{"formula": "Ba2Si3O8", "sg": "P2_1/c", "case": "hydrogen interstitial, in the growth that favours it most", "xc": "r2SCAN with HSE06 band edges", "defect formation enthalpy with the Fermi energy at midgap [eV]": 1.01}
{"formula": "C6H2PO2F5", "sg": "P2_1", "case": "chlorine incorporated on the fluorine sublattice, site 2a at 0.22 0.74 0.64, in the growth that favours it most", "xc": "r2SCAN+rVV10 with HSE06 band edges", "remark": "Its formation energy is below zero at every Fermi level, so either the crystal takes up this defect in bulk, or a competing phase that would limit it isn't listed", "defect formation enthalpy with the Fermi energy at midgap [eV]": -0.15}
{"formula": "antifluorite Na2S", "sg": "Fm-3m", "case": "bromine incorporated on the sulfur sublattice, in the growth that favours it most", "xc": "r2SCAN with HSE06 band edges", "defect formation enthalpy with the Fermi energy at midgap [eV]": -0.73}
{"formula": "Ga2SbAs", "sg": "I-42d", "case": "Sb on As's site, in the growth that favours it most", "xc": "r2SCAN+rVV10 with HSE06 band edges", "defect formation enthalpy with the Fermi energy at midgap [eV]": 0.14}